Simulation summary

Compound  Symmetry  System  Theory  Density of states within about 0.2 eV of the Fermi level [states/eV per atom]
C2 Cu1 Ga1 Nb4(112̄0) surface  P6̄m2, hexagonal  d_slab = 4.7 Å  HSE12s  0.394
Au1 Ir1 Ti4(110) surface  P4/mmm, tetragonal  d_slab = 4.3 Å  HSEsol  0.817